First-principles data

* p(2×1)-O/Mo(110) (0.5 ML, threefold hollow), surface Mo atom (bonded to O and 10 Mo, and to C of the adsorbate; 1.0 Å below the adsorbate-free surface's top heavy atom) beside reacted InMe3 (split into CH3In (on Mo) and 2 × CH3 (on Mo)), coverage 0.89 per nm²: r²SCAN on r²SCAN+rVV10 geometries (remark: other products may be lower) initial-state Bader charge of Mo (no core hole) 0.60 e, q_Bader(Mo) with the core hole (hole charge included) 0.14 e